First-principles data

GaNbZrC [P-6m2], ordered P-6m2 structure with 0% unlike-atom pairs by SG4 (remark: doubtful: it includes the strain energy of another functional's geometry) -> E_rel (reference: P-6m2 ordering, 33% unlike pairs) 23.96 meV atom⁻¹